DFT results

crystal  space group  system  functional  calculated minimum direct energy gap [eV]  expt.
oldhamite (calcium sulfide)  -  +1.6% biaxial strain in the (111) plane  HSE  4.251  unstrained CaS (Fm-3m): smallest direct gap 5.3 eV
GaP  F-43m  on the lattice of GaAs  GW (G0W0 from PBEsol)  1.601  unstrained GaP (F-43m): smallest direct gap 2.9 eV
ordered In0.5Al0.5N  R-3m, rhombohedral  -  GGA-PBEsol  2.279  In0.5Al0.5N (alloy, wurtzite, P63mc): optical gap 2.56 eV (film, sputtered on sapphire, degenerate n-type 10^20-10^21 cm-3, Burstein-Moss shifted)
rock salt rubidium chloride  Fm-3m, cubic  at 2 GPa  HSE06@PBE  6.660  RbCl (Fm-3m) at ambient pressure: band gap 8.29 eV